Computed values

HSE06 on r2SCAN geometries run on amorphous In-Ga-O with In:Ga = 2:1, In atom (with a share of the trapped electrons; neighbours O at 2.10, 2.21, 2.24, 2.29 and 2.37 Å; nearest metal Ga at 3.10 Å; 2.06 Å from the defect) at an O vacancy (charge 0; the missing O was bonded to 2 In and 1 Ga; nearest metals In at 1.9 Å, In at 2.1 Å, Ga at 2.2 Å, In at 3.6 Å and In at 3.6 Å) (remark: such values missed their lab check, which had only other elements; a learned potential made the glass; it may ionize in a larger cell; the sign means little, as η is near 1) finished: quadrupole coupling C_Q of ¹¹⁵In = -129 MHz, field-gradient asymmetry η = 0.96